Calculated properties

Task: estimate the PBEsol+DMFT result for the (110) surface of PtFeSc2 [P4/mmm, tetragonal] (t_film = 11.2 Å).
Answer: computed VBM–CBM gap 0.00 eV

Q: What does DFT (r2SCAN) give for the (100) surface of ZrMn2Ge2 [I4/mmm, tetragonal] (t_film = 3.8 Å)?
A: The computed VBM–CBM gap is 0.00 eV.

Task: estimate the hybrid DFT (HSE06) result for the (010) surface of InZnBa [C2/m, monoclinic] (t_film = 5.0 Å).
Answer: computed VBM–CBM gap 0.00 eV

Task: estimate the hybrid DFT (HSE06) result for the (110) surface of MoHfSi4 [P4/mmm, tetragonal] (t_film = 6.8 Å).
Answer: computed VBM–CBM gap 0.00 eV

Task: estimate the HISS result for Ba2Pt6SiAs [R-3m].
Answer: computed VBM–CBM gap 0.00 eV

Q: What does DFT (LDA) give for CuIr [Pmmn, orthorhombic]?
A: The computed VBM–CBM gap is 0.00 eV.

Q: What does r²SCANh give for B3P2N [Cmcm]?
A: The computed VBM–CBM gap is 0.50 eV.

Task: estimate the hybrid DFT (HSE06) result for the (110) surface of Zn3Zr2Hf [P4/mmm, tetragonal] (t_film = 11.6 Å).
Answer: computed VBM–CBM gap 0.00 eV

Task: estimate the PBEsol+DMFT result for the (010) surface of Rb2P2MnS6 [P21/c] (6.1 Å film).
Answer: computed VBM–CBM gap 2.70 eV

Task: estimate the hybrid DFT (HSE06) result for the (110) surface of CuAu5Sn4 [I4] (5.9 Å film).
Answer: computed VBM–CBM gap 0.00 eV

Q: What does hybrid DFT (HSE06) give for the (100) surface of CuAg4 [I4/m, tetragonal] (t_film = 9.5 Å)?
A: The computed VBM–CBM gap is 0.00 eV.

Task: estimate the WC result for the (10-11) surface of AlCu6 [R-3m, rhombohedral] (t_film = 11.2 Å).
Answer: computed VBM–CBM gap 0.00 eV